First-principles data

TiSi2NbC4 (P3m1), neutral Nb vacancy, 32-atom cell; DFT-r2SCAN; average outward relaxation of the first-neighbor shell around the defect: 0.128 Å; maximum host-atom displacement Δr_max: 0.263 Å